Simulation summary

DFT-r2SCAN predicts that Ti₉O₂N₄ (space group #165) has a mean atomic volume of 11 Å³/atom. DFT-HSE06 predicts that AcTe₂ (space group #14) has a computed minimum direct energy gap of 1.09 eV and a computed fundamental gap including spin–orbit effects of 0.32 eV. r2SCAN+rVV10 gives K₂Ba₅F₁₂ (space group #166) a bulk modulus K of 53 GPa. DFT-r2SCAN predicts that the (10-1) surface of Zn4(NH2)(OH)2F5 (space group Pm) has a surface energy σ of 0.4 J m-2. r2SCAN+rVV10 gives LiLu₂AgO₄ (space group #164) a conduction-band density of states effective mass of 1.02 mₑ, a density of states effective mass of holes mdh of 11.89 mₑ, a minimum CB to CB+1 separation ΔE_min around the CBM of 1.74 eV, a minimum directional electron effective mass of 0.84 mₑ, an effective electron mass mn* in the direction of largest mass of 1.34 mₑ and an energy of the lowest opposite-spin conduction state above the conduction band minimum of 0.00 eV. DFT-r2SCAN gives a neutral nitrogen vacancy in Li₁₀Zn₈N₉ (space group #157) (under nitrogen-rich conditions) a ΔEf of 0.3 eV. the RPA on formation and cohesion (on r2SCAN's orbitals) gives BaPtSi (space group P213) a formation energy in the random phase approximation of -0.97 eV per atom and a cohesive energy E_coh from ACFDT-RPA of 4.91 eV per atom. DFT-r2SCAN gives Co31Pt9Cu6Ge2 (space group P3m1) a mean atomic volume of 12 Å³/atom. DFT-r2SCAN predicts that CsAs₂S₃ (space group #59) has a magnetization M of 0.0 Bohr magnetons per atom. DFT-r2SCAN gives a (10-10) slab of hexagonal Laves phase Mn₂Co₃Ge (space group #194) a vacuum work function of 4.4 eV. DFT-r2SCAN predicts that the (10-17) surface of Y2SnSb (space group R-3m) has a vacuum work function of 3.6 eV. DFT-r2SCAN gives W₇ReSi₄ (space group #5) a mean atomic volume of 14 Å³/atom. r2SCAN+rVV10 gives Cs₂AuI₅ (space group #107) a mean atomic volume of 46 Å³/atom. DD-RSH-CAM with spin-orbit coupling gives SrNiTeO6 (space group P312) a computed minimum direct energy gap less the fundamental gap with the dielectric-dependent range-separated hybrid DD-RSH-CAM of 0.12 eV. DFT-r2SCAN gives Th₂O₂S (space group #164) an enthalpy of formation of -3.3 eV per atom. DFT-r2SCAN predicts that a (100) slab of NbMo₇ (space group #123) (remark: on the NbMo3 side of (100), next to Mo and Nb) has a r2SCAN energy of H₂O fragments coadsorbed on neighboring sites of -2.40 eV.